[PET-OMAD-S+D3(BJ) (machine-learned potential)] rhombohedral CdCl2 (space group R-3m, no. 166), 2D sheet, 2-layer: cleavage energy Ecl = 0.29 J m-2
[PBE] GdCl3 (space group P63/m), (0001) surface, 6.1 Å film: maximum local spin moment = 6.769 Bohr magnetons
[PBE] L12 NiAu3: volume per atom = 16.5 Å3/atom
[SevenNet-0 (machine-learned potential)] Nb3N5 (space group Cmcm), (001) surface, 10.3 Å film: surface formation energy = 1.02 J m-2
[PBE] monoclinic SnGeSb2SeTe4 (space group Cm, no. 8): volume per atom = 32.8 Å3/atom
[PBE] Hf3Sc, (0001)-oriented film, ~10 Å thick: cell parameter a = 6.447 Å, average nearest-neighbor distance = 2.998 Å, height difference Δz between the highest and lowest atoms = 7.715 Å
[SevenNet-0 (machine-learned potential)] Ni2InSb (space group Pmn21): min. optical phonon freq. at Γ (imag. as negative) = 49.90 1/cm
[PBEsol] tetragonal Ru2Th (space group I41/amd, no. 141), neutral Ru-on-Th antisite defect (Ru_Th), 24-atom supercell at +1% (001) epitaxial strain: mean outward displacement of first-shell atoms from the defect site = -0.114 Å, maximum change in position of a host atom = 0.218 Å
[r2SCAN+D3(BJ)] rhombohedral ScSbSeTe2 (space group R3m, no. 160): cell parameter a = 4.115 Å, unit-cell edge length c = 29.89 Å, ρ_calc = 5.694 g/cm³, average nearest-neighbor distance = 2.848 Å, average layer-to-layer distance = 9.963 Å
[HSE06@PBE] orthorhombic SnZrS4 (space group Imma, no. 74), (110)-oriented surface, slab thickness = 10.2 Å: electron affinity (EA) = 4.72 eV
[PET-OMat-S (machine-learned potential)] trigonal GeSi2 (space group P3m1, no. 156): volume per atom = 21.4 Å3/atom
[r2SCAN+rVV10] orthorhombic PtSi (space group Pnma), (010) surface, 5.4 Å film: WF = 4.95 eV [experimental value: PtSi (Pnma): work function 4.97 eV]